First-principles data

| crystal | symmetry | theory | remark | magnetic moment [Bohr magnetons per atom] |
|---|---|---|---|---|
| tetragonal Ba<sub>2</sub>Eu<sub>2</sub>Sb<sub>2</sub>O | I4/mmm, no. 139 | PBE | - | 2.00 |
| hexagonal Li<sub>2</sub>CoSi<sub>3</sub> | P6<sub>3</sub>/mmc, no. 194 | r2SCAN | - | 0.00 |
| double perovskite RuNiNd2O6 | - | r2SCAN+U | 4f moments left out | 0.00 |
| tetragonal CrHfF<sub>6</sub> | I4/mmm, no. 139 | r2SCAN | - | 0.00 |
| monoclinic P<sub>2</sub>NCl<sub>7</sub> | C2/c, no. 15 | r2SCAN+D4 | - | 0.00 |
| hexagonal Rb<sub>3</sub>Ta<sub>3</sub>O<sub>6</sub>(BO<sub>3</sub>)<sub>2</sub> | P-62m, no. 189 | PBE | - | 0.00 |
| ordered Rb$_{0.5}$K$_{1.5}$S | P4mm, #99 | r2SCAN | - | 0.00 |
| beta-dirubidium oxalate | - | PBEsol | - | 0.00 |
| monoclinic iodine trioxide | C2/m, no. 12 | r2SCAN+rVV10 | - | 0.00 |
| monoclinic RbV<sub>3</sub>O<sub>6</sub> | P2<sub>1</sub>/c, no. 14 | r2SCAN+U | the magnetic order is undecided | 0.40 |
| tetragonal CuZn<sub>2</sub>GaSe<sub>4</sub> | P-42m, no. 111 | r2SCANh | - | 0.00 |
| orthorhombic Sr<sub>3</sub>Ti<sub>2</sub>Ge<sub>3</sub>O<sub>11</sub> | Cmmm, no. 65 | r2SCAN | - | 0.00 |
| tetragonal TlLaSe<sub>4</sub> | P4/nbm, no. 125 | r2SCAN+rVV10 | - | 0.00 |
| orthorhombic FeHfO<sub>3</sub> | Pnma, no. 62 | r2SCAN+U | - | 0.00 |
| orthorhombic CsK<sub>3</sub>Sn<sub>4</sub> | Cmcm, no. 63 | r2SCAN | - | 0.00 |
| cubic AcTe | Pm-3m, no. 221 | PBE | - | 0.15 |